Calculated properties

Q: What does r²SCAN+rVV10 give for a 5-layer stack of MoS2 in AbA BcB CaC AcA BaB stacking (stacking written from the bottom layer up, anion sites capitalized) (remark: not checked against measurements)?
A: The electrostatic potential offset of layer 2 relative to layer 1 (averaged over each layer's atoms, layers labelled from the bottom) is -47.1 mV, the net electron transfer from layer 1 to the overlying layer 2 is 1.69 ×10¹² cm⁻², the electrostatic potential offset of layer 3 relative to layer 2 (averaged over each layer's atoms, layers labelled from the bottom) is -56.5 mV, the net electron transfer from layer 2 to the overlying layer 3 is 1.78 ×10¹² cm⁻², the electrostatic potential offset of layer 4 relative to layer 3 (averaged over each layer's atoms, layers labelled from the bottom) is -0.3 mV and the net electron transfer from layer 3 to the overlying layer 4 is 0.00 ×10¹² cm⁻².

Q: What does rev-vdW-DF2 give for 5-layer WS₂ with AbA CaC AbA CaC AbA stacking (stacking written from the bottom layer up, anion sites capitalized) (remark: not checked against measurements)?
A: The electrostatic potential offset of layer 2 relative to layer 1 (averaged over each layer's atoms, layers labelled from the bottom) is 68.5 mV, the electrostatic potential offset of layer 3 relative to layer 2 (averaged over each layer's atoms, layers labelled from the bottom) is -59.8 mV, the electrostatic potential offset of layer 4 relative to layer 3 (averaged over each layer's atoms, layers labelled from the bottom) is 59.8 mV and the electrostatic potential offset of layer 5 relative to layer 4 (averaged over each layer's atoms, layers labelled from the bottom) is -68.5 mV.

Q: What does HSE06 on r²SCAN+rVV10 geometries give for a 4-layer-thick WSe₂ nanosheet with an AbA BcB CaC AcA stacking pattern (stacking written from the bottom layer up, anion sites capitalized) (remark: not checked against measurements)?
A: The electrostatic potential offset of layer 2 relative to layer 1 (averaged over each layer's atoms, layers labelled from the bottom) is -37.3 mV, the electrostatic potential offset of layer 3 relative to layer 2 (averaged over each layer's atoms, layers labelled from the bottom) is -45.3 mV and the electrostatic potential offset of layer 4 relative to layer 3 (averaged over each layer's atoms, layers labelled from the bottom) is -8.1 mV.

Q: What does rev-vdW-DF2 give for a 5-layer stack of BN in Ab Bc Ca Bc Cb stacking (stacking written from the bottom layer up, anion sites capitalized) (remark: not checked against measurements)?
A: The electrostatic potential offset of layer 2 relative to layer 1 (averaged over each layer's atoms, layers labelled from the bottom) is 163.1 mV, the electrostatic potential offset of layer 3 relative to layer 2 (averaged over each layer's atoms, layers labelled from the bottom) is 137.0 mV, the electrostatic potential offset of layer 4 relative to layer 3 (averaged over each layer's atoms, layers labelled from the bottom) is -133.9 mV and the electrostatic potential offset of layer 5 relative to layer 4 (averaged over each layer's atoms, layers labelled from the bottom) is -30.8 mV.